reaction CHCHCHCCCHO* + O* → CHCHCHCCCO* + OH* on the Ru(10-11) surface; r2SCAN+rVV10//rev-vdW-DF2 (remark: the same calculation in rev-vdW-DF2 missed its lab check); energy barrier measured from the isolated adsorbed reactants: 1.96 eV